{"formula": "trigonal Fe7SnAl4", "sg": "P-3m1", "xc": "HISS", "net spin moment [Bohr magnetons per atom]": 1.53}